DFT results

Calculations on a neutral N interstitial in PdAu3Cu2In3 (P-62m) (27-atom cell) with HSE06 hybrid DFT yield a mean density of states in a window of roughly ±0.4 eV centred on EF of 0.258 states/eV per atom.
Calculations on Pb at the Sn position (Pb_{Sn}) in SnZrNb2S8 (P3m1) (site fraction 1/4) with HSE06+D3(BJ) yield a mean density of states in a window of roughly ±0.4 eV centred on EF of 0.294 states/eV per atom.
Calculations on YOs2Si2 (I4/mmm) with HSE06 hybrid DFT yield a mean density of states in a window of roughly ±0.4 eV centred on EF of 0.427 states/eV per atom.
With r2SCAN meta-GGA, we obtain for a neutral vacancy on the Ce sublattice (V_{Ce}) in CeRu2P2 (I4/mmm) (25-site supercell) a mean density of states in a window of roughly ±0.4 eV centred on EF of 0.703 states/eV per atom, a spin polarization around the Fermi energy of 39.05 %, a net spin magnetisation per cell of 2.941 Bohr magnetons and a maximum atom-resolved spin moment of 0.725 Bohr magnetons.
Calculations on a neutral vacancy on the Sn sublattice (V_{Sn}) (site 3 of 4) in AuCu5Sn4Bi2 (P3m1) (36-site supercell) with DFT (PBEsol) yield a mean density of states in a window of roughly ±0.4 eV centred on EF of 0.377 states/eV per atom.
With optB88-vdW, we obtain for Sc5Si2Sb (Fmmm) a mean density of states in a window of roughly ±0.4 eV centred on EF of 1.213 states/eV per atom.
Calculations on Mg5Pd (P31m) with HSE06 hybrid DFT yield a mean density of states in a window of roughly ±0.4 eV centred on EF of 0.330 states/eV per atom.
Calculations on neutral antisite Sc on the Al sublattice (Sc_{Al}) (6-fold site) in Sc3NiAl5 (P31m) (27-site supercell) with OFR2 yield a mean density of states in a window of roughly ±0.4 eV centred on EF of 0.455 states/eV per atom.
With rev-vdW-DF2, we obtain for neutral antisite Pd on the Au sublattice (Pd_{Au}) (next to 4 Au and 8 Pd) in Pd3Au4 (Immm) (35-site supercell) a mean density of states in a window of roughly ±0.4 eV centred on EF of 0.866 states/eV per atom.
With DFT (PBEsol), we obtain for Tl substituting for Al in FePd6Al (P4/mmm) (1 in 4) a mean density of states in a window of roughly ±0.4 eV centred on EF of 0.812 states/eV per atom, a spin polarization around the Fermi energy of -12.91 %, a net spin magnetisation per cell of 16.63 Bohr magnetons and a maximum atom-resolved spin moment of 3.292 Bohr magnetons.
Calculations on Bi at the S position (Bi_{S}) (site 2 of 2) in Hf2TaS4Se2 (P-3m1) (site fraction 1/16) with optPBE-vdW yield a mean density of states in a window of roughly ±0.4 eV centred on EF of 0.323 states/eV per atom.
Calculations on Co at the Cu position (Co_{Cu}) in Mn2Pd5Cu (I4/mmm) (site fraction 1/4) with HSE06 hybrid DFT yield a mean density of states in a window of roughly ±0.4 eV centred on EF of 0.352 states/eV per atom, a spin polarization around the Fermi energy of -18.12 %, a net spin magnetisation per cell of 40.88 Bohr magnetons and a maximum atom-resolved spin moment of 4.476 Bohr magnetons.
Calculations on neutral antisite N on the C sublattice (N_{C}) in CoCN2 (P6_3/mmc) (32-site supercell) with r2SCAN meta-GGA yield a mean density of states in a window of roughly ±0.4 eV centred on EF of 0.318 states/eV per atom.
With DFT (PBEsol), we obtain for neutral antisite Al on the W sublattice (Al_{W}) in Ti2WAl (Fm-3m) (32-site supercell) a mean density of states in a window of roughly ±0.4 eV centred on EF of 0.610 states/eV per atom.
Calculations on Sn substituting for Ga in Hf2GaC (R3m) (1 in 7) with r²SCAN+SOC yield a mean density of states in a window of roughly ±0.4 eV centred on EF of 0.304 states/eV per atom.
With r²SCAN+D3(BJ)+SOC, we obtain for Ga substituting for Si (next to 3 Hf and 6 Pt) in Hf3Pt4Si4 (C2/m) (1 in 12) a mean density of states in a window of roughly ±0.4 eV centred on EF of 0.311 states/eV per atom.